Simulation summary

Formula	System	Theory	Remark	Result
a-SiO2 with 4.1 OH/nm²	etch step (*O)2SiF2 + HF(g) + H2O(g) → (*O)SiF3 + *OH + H2O(g) (HF breaking the Si-O back bond, with H2O as the proton's relay; once the site has reacted with 1 HF), at a site where one Si atom starts bonded to F at 1.57, F at 1.57, O at 1.61, O at 1.61 Å, 1.45 nm² cell	transition-state theory on ωB97M-V//r2SCAN+rVV10	r2SCAN+rVV10 missed its lab check on barriers; one patch of a glass that a learned potential made; one site of one small amorphous model; the surface is metastable, as it has a lower form	log10 of the rate constant of crossing the barrier in s⁻¹ (from the adsorbed state, 25 °C) -2.4; log10 of the rate constant of crossing the barrier in s⁻¹ (from the adsorbed state, 250 °C) 3.5; log10 of the rate constant of crossing the barrier in s⁻¹ (from the adsorbed state, 600 °C) 6.6
otherwise unpassivated Si(001)-(2×1)	reaction SiH2Cl* → SiHCl* + H* (decomposition of an adsorbed fragment; the group's H moves to a surface Si atom that is three or more bonds from its site, and its Si atom bonds to a surface Si atom that is two bonds from its site) at the two atoms of one dimer (Si-SiH2Cl and Ge-Cl), 2.36 nm² cell	transition-state theory on HSE06-D3(BJ)//r2SCAN+rVV10	r2SCAN+rVV10 missed its lab check on barriers; a bare dimer is flat rather than buckled in some state; a spin crossing wasn't calculated; its electronic state is in doubt	log10 of the rate constant of crossing the barrier in s⁻¹ (400 °C) 5.8; log10 of the rate constant of crossing the barrier in s⁻¹ (600 °C) 7.4; log10 of the rate constant of crossing the barrier in s⁻¹ (800 °C) 8.4; log10 of the rate constant of crossing the barrier in s⁻¹ (1000 °C) 9.1